Computed values

rhombohedral Mg₂CuAu₄In (R3̄m) | r²SCAN | real part of the dielectric function at 633 nm -18 | optical dielectric constant (imaginary part, 633 nm) 21
orthorhombic La₃ScSi₂ (Immm) | r²SCAN | minimum Sc–Si interatomic distance 3.01 Å | minimum La–Si interatomic distance 3.13 Å
hexagonal Mg₃Ni₂Ir₃B (P6̄2m) | r²SCAN | DOS at EF with SOC 0.61 per eV per atom | E_coh (SOC) 4.69 eV atom⁻¹
tetragonal CaSc₃Zn₄ (P4/mmm) | r²SCAN | mean imaginary part of the interband dielectric function from 800 to 2500 nm 20
orthorhombic Sc₆Rh₂Al (Immm) | r²SCAN | average QTAIM atomic volume of Sc 14.8 Å^3 | average QTAIM atomic volume of Rh 30.6 Å^3 | average QTAIM atomic volume of Al 36.1 Å^3
orthorhombic Ce₂Ir₃Si₅ (Ibam) | r²SCAN | resistivity–mean free path product along the worst axis 91.7 ×10⁻¹⁶ Ω m²
tetragonal Ba₂RhPd₃Ge₄ (P4̄m2) | r²SCAN | mean atomic volume 21 A^3/atom
monoclinic YSiS₃ (P2₁/c) | r²SCAN | electron effective mass along an axis tilted 14 degrees from [101̄] 1.2 mₑ | electron effective mass along an axis tilted 19 degrees from [101] 2.8 mₑ | effective electron mass in the b direction 2.9 mₑ